Simulation summary

Rb3TlCl4 (space group I4/mmm), -1.5% biaxial strain in the (100) plane | DFT-r2SCAN (remark: without LO-TO splitting) | top optical phonon 145 cm⁻¹
SnSiC (space group P-3m1), on the lattice of GeSiC | DFT-PBEsol (remark: without LO-TO splitting) | top optical phonon 1012 cm⁻¹
Ca3AlGa2Si2NbO14 (space group C2), +1% uniaxial strain along [100], other dimensions held | DFT-r2SCAN (remark: without LO-TO splitting) | top optical phonon 996 cm⁻¹
Rb2PbI4 (space group C2/m) | DFT-PBEsol (remark: without LO-TO splitting) | top optical phonon 96 cm⁻¹
Nb2W3Mo4 (space group P-3m1) | HISS (remark: without LO-TO splitting) | top optical phonon 271 cm⁻¹
Fe2Co (space group I4/mmm), at 12 GPa | DFT-HSE06 (remark: without LO-TO splitting) | top optical phonon 356 cm⁻¹
K2ScTlI6 (space group R3) | PET-OMAD-S (machine-learned potential) (remark: without LO-TO splitting) | top optical phonon 185 cm⁻¹
Si7C (space group Pmm2) | GFN1-xTB (tight binding) (remark: without LO-TO splitting) | top optical phonon 562 cm⁻¹
Ag2SiS3 (space group Cc) | DFT-HSE06 (remark: without LO-TO splitting) | top optical phonon 583 cm⁻¹
BeZn3S4 (space group R3m), +2.4% uniaxial strain along [1-100], other dimensions held | DFT-PBEsol (remark: without LO-TO splitting) | top optical phonon 583 cm⁻¹
VPt (space group P4/mmm), -2% biaxial strain in the (001) plane | HSE12s+SOC (remark: without LO-TO splitting) | top optical phonon 254 cm⁻¹
La4Pd2Zn2BC (space group I4/mmm), +2.4% uniaxial strain along [100] | DFT-PBEsol (remark: without LO-TO splitting) | top optical phonon 809 cm⁻¹
Pd2Al (space group Cmc21), on the lattice of Au2Al | PET-MAD-S 1.6 (machine-learned potential) (remark: without LO-TO splitting) | top optical phonon 252 cm⁻¹
Pt7Au (space group Fm-3m) | GFN1-xTB (tight binding) (remark: without LO-TO splitting) | top optical phonon 159 cm⁻¹
Ca3GeO (space group Imma), +0.75% biaxial strain in the (001) plane | DFT-r2SCAN (remark: without LO-TO splitting) | top optical phonon 385 cm⁻¹
InGaCdO4 (space group Imma) | DFT-PBEsol (remark: without LO-TO splitting) | top optical phonon 627 cm⁻¹